* K2NiO2 (space group I4/mmm), under -1% of biaxial strain in the (001) plane: r2SCAN meta-GGA maximum spin magnetic moment on a single atom 1.302 μB
* Cu1 O4 Sr2 (001) (space group No. 139), 6.0 Å film: DFT-LDA (remark: doubtful) density of states N(E) averaged over approximately EF ± 0.2 eV 0.415 states/eV per atom
* Cs2CdSe2O6 (space group R-3m): GGA-PBEsol formation energy per atom -1.35 eV/atom
* Al2 B1 Ga1 N1 P3 (space group No. 38), neutral oxygen interstitial, 32-atom cell: PBE0 computed widest band gap in the vicinity of the Fermi level 1.600 eV, computed gap between the highest occupied and lowest unoccupied levels 1.600 eV
* 2H-ZnSe (10-10), 14.0 Å film: HSE06@PBE electron affinity χ 3.89 eV; vs observed: ZnSe (F-43m): electron affinity 4.09 eV (300 K)
* Al1 Cu1 (101) (space group No. 123), 10.7 Å film: DFT-LDA work function φ 4.66 eV
* La1 Pd2 Sb2 (space group No. 129), lithium at the palladium position (4-fold site), 25% Li: DFT-LDA (remark: doubtful: the average over energy may be far from the value at the Fermi level itself, and can even change the other way) density of states N(E) averaged over approximately EF ± 0.4 eV 0.385 states/eV per atom
* Ge1 Pt2 Si1 (010) (space group No. 26), 12.0 Å film: GGA-PBEsol surface energy 1.95 J/m2
* Ni2GeSi (space group Pmc21), Co substituting for Si, 25% Co: GGA-PBE density of states N(E) averaged over approximately EF ± 0.4 eV 0.490 states/eV per atom, spin polarization near the Fermi level -32.17 %, net magnetic moment of the simulation cell (spin only) 2.199 μB, maximum spin magnetic moment on a single atom 1.777 μB
* Br4 Co3 Cr1 S4, 2D form: PET-OMat-S (machine-learned potential) enthalpy of mixing from the two-dimensional end members CrSBr and CoSBr of the same structure type 24.53 meV per atom
* Al1 Ga1 P1 Sb1 (11-20) (space group No. 156), 8.2 Å film: GGA-PBEsol electron affinity χ 3.90 eV
* Al1 Ga1 Sb2 (11-20) (space group No. 160), 6.6 Å film: r2SCAN meta-GGA electron affinity χ 4.70 eV